DFT results

Compound	Symmetry	Case	Theory	Computed highest occupied to lowest unoccupied eigenvalue gap [eV]
AgCuCdGeSe4	I-4	Tl substituting for Cd, 1 in 4	HSE06 hybrid DFT	0.000
Cd5ZnTe6	R3, no. 146	Se substituting for Te (site 3 of 4), 1 in 12	PBEsol+D3(BJ)	0.718